DFT results

Compound	Space group	Case	Method	Remark	Result
W at the (10-11)[1-210] symmetric tilt grain boundary in hcp Ru	-	substituting for Ru, 7.6 solute atoms per nm²	PBEsol + Landauer transport	the same calculation in r2SCAN missed its lab check on pure metals' clean boundaries; may not be converged	added area-specific resistance vs. the undoped boundary 0.204 fΩ m²; area-specific resistance 0.488 fΩ m²; average reflection probability R 44.1 %; conductance per area from the Landauer formula 0.9041 ×10¹⁵ S/m²
amorphous Al2O3 with 7.2 OH per nm²	-	reaction O-H* + AlMe2(OiPr) → O-AlMe2* + iPrOH (AlMe2(OiPr) = isopropoxodimethylaluminium), 1.11 nm² cell	r2SCAN+rVV10	this method missed its lab check on barriers; an unconfirmed saddle; one patch of a glass that a learned potential made; the slab has a lower form	apparent barrier (transition state vs. separated reactants) -2.41 eV
gaseous CF3CH=CHCF3	-	name: (E)-1,1,1,4,4,4-hexafluoro-2-butene	ωB97M-V without VV10//ωB97X-D3(BJ)	-	dipole moment 0.00 D; static electronic polarizability (αxx + αyy + αzz)/3 8.23 Å^3
amorphous InGaZnO4 (cooled at 3 K/ps)	-	O atom (bonded to 2 In and 1 Zn at 1.89 to 2.06 Å) (the lower in coupling of 2 such), defect-free, quenched sample 3	r2SCAN with semicore states	such values missed their lab check; a learned potential made the glass	oxygen-17 quadrupolar coupling C_Q 4.52 MHz
amorphous InGaO_x (In/Ga = 1/5)	-	O atom (neighbours Ga at 1.82 Å (which has 4 O), Ga at 1.85 Å (4 O), In at 2.10 Å (4 O); 2.69 Å from the defect) at an O vacancy holding one H (charge 0; as H on metal; the missing O was bonded to 1 In and 2 Ga; nearest metals Ga at 1.8 Å, In at 2.1 Å, Ga at 2.7 Å, Ga at 3.5 Å and Ga at 3.6 Å)	HSE06 on r2SCAN geometries	a learned potential made the glass; it may ionize in a larger cell; this form is never the stable one in HSE06	s-orbital spin population in the atom's PAW sphere 0.015 electrons; p-orbital spin population in the atom's PAW sphere 0.045 electrons
a 4-atom Mo cluster on α-cristobalite SiO2(101) with 4.9 Cl per nm²	-	lowest form found, unreacted with the surface	GGA-PBEsol	the same calculation in r2SCAN+rVV10 missed its lab check; a much lower form may have been missed; rests on an intact structure that is metastable against reacting with the surface; a cluster changed between flat and heaped in this method; the flat form may be barely stable, or a saddle	binding energy per atom relative to isolated adatoms (positive = bound) 3.48 eV; energy cost of splitting off one atom as an isolated adatom 6.02 eV; formation energy per atom with respect to bulk metal 3.54 eV; cluster binding energy per atom with respect to atoms in vacuum (> 0 if bound) 3.58 eV; ΔE of fission into supported clusters of size 2 and 2 4.64 eV
the gas-phase ion-pair formation e⁻ + SnCpCl3 → SnCl3⁻ + Cp⁺ + e⁻	-	-	B2GP-PLYP-D3(BJ)//ωB97X-D3(BJ)	not checked against measurements	minimum energy thermochemically required for the reaction at 0 K 6.39 eV
amorphous InGaO_x (In/Ga = 1/1)	-	O atom (bonded to 2 In and 1 Ga; 3.18 Å from the defect) at interstitial H (charge -1; as a hydroxyl; nearest metals In at 2.4 Å, Ga at 2.5 Å, In at 2.5 Å, In at 2.7 Å and Ga at 3.0 Å)	r²SCAN	such values missed their lab check; a learned potential made the glass; metals trap two of the electrons, and in HSE06 such forms are almost never as stable as charge +1; includes a lasting rearrangement of the glass	oxygen-17 quadrupolar coupling C_Q 5.10 MHz; quadrupolar asymmetry parameter ηQ 0.44
the gas-phase dissociative ionization e⁻ + ClNO2 → ClNO + O⁺ + 2 e⁻	-	-	PBE0-D3(BJ)//ωB97X-D3(BJ)	not checked against measurements	minimum energy thermochemically required for the reaction at 0 K 17.03 eV
Si-N hydrolysis in Si(OSiH3)2(NH2)-NHSiH3 (SiON cluster model, aqueous, H3PO4-assisted)	-	with 3 extra explicit water molecules and 1 M etchant, via an associative route	LC-ωPBE-D3(BJ)/SMD//B3LYP-D4	this method missed its lab check	free energy of adduct intermediate IM3 with respect to the isolated reactants at 25 °C -29.9 kJ mol⁻¹; G_rel of the 4th TS (2 hydrogen transfers, 25 °C, zero at separated reactants) -26.6 kJ mol⁻¹; Gibbs free energy change from the separated reactants to the fourth intermediate (an adduct) at 25 °C -36.2 kJ mol⁻¹; ΔG(TS5, Si-O breaking) at 25 °C relative to separated reactants -2.0 kJ mol⁻¹; relative Gibbs energy of intermediate 5 (adduct, 25 °C, separated reactants = 0) -27.1 kJ mol⁻¹; ΔG(TS6, Si–N cleavage) vs. separated reactants at 25 °C -0.1 kJ mol⁻¹
4H-SiC	P63mc	interstitial Au	HSE	a lower state may be missing; the guest may have taken a host atom's site; a further charge may be stable; this method missed its lab check	highest stable charge state 2 e
zinc-blende SiGe	F-43m	P-for-Ge substitution (PGe), chemically ordered alloy, most stable configuration at every charge state	DD-r2SCAN	not checked against measurements	relaxation volume ΔV_rel of the +1 charge state, Fermi energy at the valence band edge -4.9 Å^3; Ω_rel for q = +1 with EF at the conduction-band minimum -7.6 Å^3; dΔE_f/dε for (001) in-plane biaxial strain (positive in tension), q = +1, εF = 0 at the VBM 35 meV/%; strain derivative of the defect formation energy under uniaxial tension along [110], charge state +1, Fermi level at the VBM 17 meV/%
zinc-blende GaAs	-	Ir-for-Ga substitution (IrGa)	DD-RSH-CAM	-	emission linewidth at room temperature for hole capture by the -1 charge state 0.23 eV
amorphous In-Ga-Zn oxide (In:Ga:Zn = 2:2:1)	-	O atom (of a hydroxyl; neighbours Zn at 2.02 Å (which has 4 O), Ga at 2.03 Å (5 O), In at 2.30 Å (6 O); H at 0.971 Å; 0.97 Å from the defect) at interstitial H (charge +1; as a hydroxyl; nearest metals Ga at 2.4 Å, In at 2.5 Å, Ga at 2.5 Å, Zn at 2.6 Å and Ga at 2.9 Å)	r²SCAN	not checked against measurements; a learned potential made the glass; without the cell's charged background, about 0.2 eV higher per unit of positive charge; with the core hole its sign may differ	initial-state contribution to the O 1s binding energy shift from the average over O atoms in the defect-free film 1.18 eV; O 1s BE shift (initial state only, same atom, defective minus pristine) 0.92 eV
amorphous Si3N4 with 4.3 NH2 and 4.3 NH per nm²	-	reaction [C2H3O2]* + Ru(acac)3 → acac* + [C2H3O2]Ru(acac)2 (Ru(acac)3 = tris(acetylacetonato)ruthenium) at a full inhibitor layer of acetic acid (bound by AcOH + NH2* → C2H3O2* + NH3; 4.3 per nm²), less one molecule per cell,, 1.16 nm² cell, gas at 10 Pa	transition-state theory on optB88-vdW//r2SCAN+rVV10	not checked against measurements; its edge-sharing tetrahedra may be unusually reactive; one patch of a glass that a learned potential made; the slab has a lower form; with estimated vibrations	base-10 logarithm of the unimolecular rate constant from the adsorbed state in s⁻¹ at 250 °C -21.8
free pair of neutral carbon and selenium atoms	-	lowest potential curve found, separated-atom asymptote set to zero	scalar-relativistic PBE0	not checked against measurements	E_int at R = 0.9 Å 56.46 eV; E_int at R = 1 Å 31.61 eV; E_int at R = 1.1 Å 15.69 eV; E_int at R = 1.2 Å 5.800 eV; E_int at R = 1.3 Å -0.123 eV; E_int at R = 1.4 Å -3.491 eV
nitrogen substituting for oxygen in amorphous indium gallium zinc oxide (In:Ga:Zn = 2:1:2)	-	relative to half a molecule each of N2 and O2, electron chemical potential at the CBM, O site with original nearest neighbours Ga at 1.82, 1.85 Å and Zn at 1.98 Å	DD-PBE0	a learned potential made the glass; not checked against measurements, and a related check on crystals missed; a single hole may be bound too weakly; one site in one model	defect formation energy, q = 0 4.62 eV
the gas-phase dissociative electron attachment e⁻ + ReO2(NH2) → ReO2⁻ + NH2	-	-	PBE0-D3(BJ)//ωB97X-D3(BJ)	not checked against measurements	minimum energy thermochemically required for the reaction at 0 K 2.20 eV
O diffusion along the Σ13 (510)[001] symmetric tilt grain boundary in bcc Mo	-	-	GGA-PBEsol	the same calculation in r2SCAN missed its lab check	E(substitutional O) − E(most stable O state there) 1.03 eV; energy of O in the interstitial position above its ground-state configuration there 0.00 eV
gas-phase dissociative ionization e⁻ + acnac → CH3C(O)CHC(CH3)N⁺ (rearranged) + CH3 + 2 e⁻	-	parent molecule: the neutral radical of the 4-methylamino-3-penten-2-onato ligand	ωB97M-V//ωB97X-D3(BJ)	not checked against measurements	minimum energy thermochemically required for the reaction at 0 K 8.72 eV
gas-phase dissociation WMe⁻ → W⁻ + CH3	-	-	ωB97M-V//ωB97X-D3(BJ)	not checked against measurements	reaction energy for dissociation at 0 K 2.56 eV
gaseous RuCl3(NH2)⁺	-	doublet, cation of: amidotrichlororuthenium	ωB97X-D3(BJ)	-	zero-point vibrational energy 0.846 eV; harmonic frequency of the softest vibrational mode 108 1/cm; highest harmonic frequency 3595 1/cm
gaseous PCl2(NHtBu)⁺	-	doublet, cation of: (tert-butylamino)dichlorophosphine	ωB97X-D3(BJ)	the ion is at best metastable	Hirshfeld spin population on the tert-butylamido ligand 0.27
AlHI* on Al-terminated Al3Ti(110)	-	-	rev-vdW-DF2	-	sum of net atomic Bader charges over the adsorbate -0.72 e; work function shift on adsorption at 1 adsorbate per 1.4 nm² 0.30 eV; highest harmonic vibrational frequency of the adsorbate 1231 1/cm
aqueous reaction between CH3C(O)OOH and the [SiH2(BH3)(SiH2OH)]⁻ anion yielding CH3COOH and [SiH2(BH3)(OSiH2OH)]⁻	-	non-ionized species at 1 mol·L⁻¹ in pure water, solvent not modeled explicitly	DLPNO-CCSD(T)/CBS//B3LYP-D4 plus ωB97M-V/SMD solvation	checked against only a few measurements	ΔG_rxn at 25 °C -542.8 kJ mol⁻¹
amorphous phase of In-Ga-Zn-O with 2:1:3 cation stoichiometry	-	O atom (bonded to 2 In and 1 Zn; 1.65 Å from the defect) at interstitial H (charge +1; as a hydroxyl; nearest metals Zn at 2.5 Å, In at 2.7 Å, In at 2.7 Å, In at 2.7 Å and Zn at 2.9 Å)	r²SCAN	not checked against measurements; a learned potential made the glass; includes a lasting rearrangement of the glass; without the cell's charged background, about 0.2 eV higher per unit of positive charge; with the core hole its sign may differ	initial-state contribution to the O 1s binding energy shift from the average over O atoms in the defect-free film -0.11 eV; O 1s BE shift (initial state only, same atom, defective minus pristine) 0.05 eV
the reaction Rh(cyclo[CH2CH2CHCHCH2CHCHCH])* → Rh* + cyclo[CH2CH2CHCHCH2CHCHCH]* on Rh(211)	-	-	harmonic transition-state theory on RPBE//rev-vdW-DF2	the barrier may be too low, as DFT didn't follow the whole path; DFT didn't follow the whole path	log10 of the forward rate coefficient in s⁻¹ at 200 °C 4.1; log10 of the forward rate coefficient in s⁻¹ at 300 °C 5.7; log10 of the forward rate coefficient in s⁻¹ at 400 °C 6.8; log10 kb (s⁻¹ per site, unit coverages) at 300 °C 6.9
surface reaction SiFCH3_ads → CH3_ads + SiF_ads over Ir(111)	-	-	optB88-vdW//rev-vdW-DF2	not checked against measurements	ΔrE for separately adsorbed species -0.09 eV
4H-SiC (P63mc) with a substitutional Ga concentration of 1.3×10²¹/cm³ (2.78% of C lattice sites)	-	neutral dopants periodically arranged on hexagonal sites (4 Si neighbors, symmetry 3m), undoped lattice constants from r2SCAN, SOC omitted	r²SCAN	not checked against measurements; another form is close in energy, and other methods may prefer it; the valence band edge is ill-defined	computed mean energy of the lowest majority-spin impurity band in the gap (above the valence band edge) 0.39 eV; computed bottom of the lowest majority-spin impurity band in the gap (above the valence band edge) 0.11 eV; computed top of the lowest majority-spin impurity band in the gap (above the valence band edge) 0.55 eV; filling fraction of the lowest in-gap impurity band in the majority spin channel 100 %; share on Ga of the lowest majority-spin impurity band in the gap 31 %; share on Ga's neighbors of the lowest majority-spin impurity band in the gap 26 %
the gas-phase reaction Ge(NMe2)4 + H2O → Ge(NMe2)3(OH) + HNMe2	-	-	transition-state theory on r2SCAN-D4//PBE0-D3(BJ)	not checked against measurements; the barrier from the reactants' complex may be much higher	log10 of the effective first-order rate constant in s⁻¹ for 100 Pa of coreactant at 200 °C -3.9; log10 of the effective first-order rate constant in s⁻¹ for 100 Pa of coreactant at 300 °C -2.8; log10 of the effective first-order rate constant in s⁻¹ for 100 Pa of coreactant at 400 °C -1.9
the reaction CH3CC* → CH2CC* + H* on Si-terminated NiSi2(111)	-	-	harmonic transition-state theory on rev-vdW-DF2	this method missed its lab check on barriers	log10 of the forward rate coefficient in s⁻¹ at 200 °C 0.7; log10 of the forward rate coefficient in s⁻¹ at 300 °C 2.7; log10 of the forward rate coefficient in s⁻¹ at 400 °C 4.1; log10 kb (s⁻¹ per site, unit coverages) at 300 °C 4.5
Al(111) (clean surface)	-	C atom (in CF; bonded to F, and to 3 Al of the surface) of reacted CF2 (split into CF (on Al) and F (on Al)), θ = 0.91 nm⁻²	r2SCAN+rVV10	other products may be lower	r(C-F) 1.38 Å; minimum adsorbate–substrate bond length d(C–Al) 2.01 Å; length of the longest bond from carbon to surface aluminum 2.02 Å; height z (z = 0 at the top heavy atom of the adsorbate-free surface) 1.2 Å